W3MoC4, (100) film, ~7 Å thick ({11-20} of the parent hexagonal lattice), outermost Mo replaced by Cr / PBEsol / density of states N(E) averaged over approximately EF ± 0.2 eV 0.440 states/eV per atom
Mg2Co3Ga (10-10) [P63/mmc, #194], thickness t = 4.2 Å / r2SCAN / density of states N(E) averaged over approximately EF ± 0.2 eV 0.694 states/eV per atom / spin polarization P close to the Fermi level -31.96 % / maximum atom-resolved spin moment 1.787 μ_B
Hf3Se4 [C2/m, #12] / HSE06 / density of states N(E) averaged over approximately EF ± 0.2 eV 0.381 states/eV per atom
NiCuTe (001) [P4/nmm, #129], thickness t = 11.5 Å / PBEsol / density of states N(E) averaged over approximately EF ± 0.2 eV 0.652 states/eV per atom
HfTa2NbN4 [P3m1] / HSE06 / density of states N(E) averaged over approximately EF ± 0.2 eV 0.158 states/eV per atom
ScHfRhCo (110) [F-43m, #216], thickness t = 4.5 Å / PBEsol / density of states N(E) averaged over approximately EF ± 0.2 eV 0.811 states/eV per atom / maximum atom-resolved spin moment 0.000 μ_B
Mg8La [I4/mmm, #139] / HSEsol / density of states N(E) averaged over approximately EF ± 0.2 eV 0.330 states/eV per atom
NaCl-type UAs (001), thickness t = 17.1 Å / MVS / density of states N(E) averaged over approximately EF ± 0.2 eV 0.829 states/eV per atom / spin polarization P close to the Fermi level 74.77 % / maximum atom-resolved spin moment 2.689 μ_B